Simulation summary

adsorbate-free amorphous Al2O3, one impact of a neutral 50 eV Ar atom, perpendicular impact, aimed 0.79 Å laterally from an O atom 0.6 Å beneath the top and 0.88 Å from an Al atom 1.2 Å beneath the top, 0 K slab, at the instant of greatest force on the projectile / r2SCAN+rVV10 on r2SCAN geometries (remark: not checked against measurements; one trajectory, not a mean; a learned potential made the glass) / potential energy change ΔE_pot from the resting slab and far-off projectile 21.25 eV